First-principles data

We ran PBEsol on MgHf2C (No. 166) and found that its density of states within about 0.4 eV of the Fermi level is 0.455 states/eV per atom.

We ran r2SCAN on Y3Sn3Ge (No. 63) and found that its density of states within about 0.4 eV of the Fermi level is 0.364 states/eV per atom.

When a neutral Pt monovacancy (next to 1 S and 5 Se) in SnPt3S3Se5 (No. 6) (24-atom cell, from the pure elements) is calculated with rev-vdW-DF2 (remark: doubtful: it includes the strain energy of another functional's geometry), the defect formation energy is 3.2 eV.

We ran r2SCAN+rVV10 on a Si dopant on a Li site in rhombohedral LiNbO3 (No. 161) (1 in 8) and found that its net spin moment of the cell is 3 μB and its largest spin moment on one atom is 0.268 μB.

When a neutral O monovacancy in TlCrC2O6 (No. 148) (30-atom cell) is calculated with r2SCAN, the mean outward shift of the defect site's first shell of neighbours is -0.337 Å and the largest shift of a host atom is 0.510 Å.

We ran PET-MAD-S 1.6 (machine-learned potential) on ordered AlP0.6As0.4 (No. 5) and found that its shear modulus (Hill average) is 44.37 GPa, its Young's modulus (Hill average) is 110.9 GPa, its Poisson's ratio (Hill average) is 0.250, its Vickers hardness (empirical estimate) is 6.700 GPa, its longitudinal speed of sound in a polycrystal is 6.747 km/s and its transverse speed of sound in a polycrystal is 3.895 km/s.

When a neutral Ag-on-Mo antisite in Nb3Mo3AgAl (R3) (32-atom cell) is calculated with r2SCAN, the density of states within about 0.4 eV of the Fermi level is 0.866 states/eV per atom.

When ScPtAg (No. 129) is calculated with r2SCAN, the energy of formation is -0.8 eV/atom.

When a neutral H interstitial in CuAlF6 (No. 148) (32-atom cell, from the pure elements) is calculated with r2SCAN+D3(BJ) (remark: doubtful: it includes the strain energy of another functional's geometry), the defect formation energy is -1.6 eV.

We ran PBEsol on the Zr4NiP(101) surface (No. 124) (4.1 Å film) and found that its work function is 3.6 eV.

When a Br dopant on a Se site (next to 3 Hf) in Hf2ZrS4Se2 (No. 156) (1 in 8) is calculated with rVV10 (remark: doubtful), the net spin moment of the cell is 0.214 μB and the largest spin moment on one atom is 0.025 μB.

We ran PBEsol on Nb5Si4 (No. 193) and found that its density of states within about 0.4 eV of the Fermi level is 0.535 states/eV per atom.